Calculated properties

When an O atom (bonded to 1 In, 2 Ga and 1 Zn; 2.70 Å from the defect) at an O vacancy (charge 0; the missing O was bonded to 2 Ga and 1 Zn; nearest metals Ga at 1.3 Å, Zn at 1.9 Å, Ga at 2.5 Å, Ga at 3.1 Å and Zn at 3.4 Å) in InGaZnO<sub>4</sub> (amorphous) is calculated with HSE06 on r2SCAN geometries (remark: such values missed their lab check; a learned potential made the glass), the ¹⁷O quadrupole coupling constant (C_Q) is 2.89 MHz.